First-principles data

| crystal | case | functional | remark | core-level Ga 2p3/2 binding energy (from the vacuum level of the adsorbate-free surface, calibrated to one measured line) [eV] |
|---|---|---|---|---|
| bare GaAs(110) | surface Ga atom (bonded to 3 As, and to O of the adsorbate; 0.5 Å below the adsorbate-free surface's top heavy atom) beside intact adsorbed iPrOH, coverage 0.74 per nm² | PBEsol ΔSCF on r2SCAN+rVV10 geometries | its lab check passed, but had no case like this; its calibration, in a metal, may not carry over | 1121.81 |
| bare (10-10) face of GaN | surface Ga atom (bonded to 4 N, and to Al of the adsorbate; 1.1 Å below the adsorbate-free surface's top heavy atom) beside reacted AlEt3 (split into C2H5Al (on Ga and N) and 2 × C2H5 (on Ga)), surface coverage 1.01 nm⁻² | r2SCAN ΔSCF on r2SCAN+rVV10 geometries | its lab check passed, but had no case like this; its calibration, in a metal, may not carry over; other products may be lower | 1121.77 |
| bare β-Ga2O3(010) | surface Ga atom (bonded to 3 O, and to N of the adsorbate; 0.1 Å below the adsorbate-free surface's top heavy atom; one of 2 alike) beside intact adsorbed SiMe2(NMe2)2, coverage 0.73 per nm² | HSE06 ΔSCF on r2SCAN+rVV10 geometries | its lab check passed, but had no case like this; the surface is metastable, as it has a lower form; its calibration, in a metal, may not carry over; at best metastable, as a reacted form is lower | 1123.21 |
| bare (110) face of In0.5Ga0.5As | surface Ga atom (bonded to 3 As, and to O of the adsorbate; 0.5 Å below the adsorbate-free surface's top heavy atom) beside intact adsorbed O3, surface coverage 0.69 nm⁻² | r2SCAN ΔSCF on r2SCAN+rVV10 geometries | its lab check passed, but had no case like this; the alloy is an ordered stand-in; its calibration, in a metal, may not carry over; at best metastable, as a reacted form is lower | 1121.29 |
| hydroxylated wurtzite ZnO(10-10), with 3.0 terminal OH, 3.0 bridging OH and 3.0 H2O per nm² | Ga atom (in C2H6Ga; bonded to 2 C, and to 2 O of the surface) of the adsorbed product of the step O-H* + GaMe3 → O-GaMe2* + CH4, coverage 0.75 per nm² | HSE06 ΔSCF on r2SCAN+rVV10 geometries | its lab check passed, but had no case like this; its calibration, in a metal, may not carry over; the product may have lower forms | 1121.85 |
| hydroxylated monoclinic ZrO2(-111) surface (4.5 bridging OH/nm²) | Ga atom (in C2H6Ga; bonded to 2 C, and to 2 O of the surface) of the adsorbed product of the step O-H* + GaMe3 → O-GaMe2* + CH4, surface coverage 0.75 nm⁻² | PBEsol ΔSCF on r2SCAN+rVV10 geometries | its lab check passed, but had no case like this; its calibration, in a metal, may not carry over; the product may have lower forms | 1121.19 |